Simulation summary

BaSn5Te6 [C2/m], (010) surface, 20.4 Å film
functional: DFT-r2SCAN
specific surface energy: 0.32 J m-2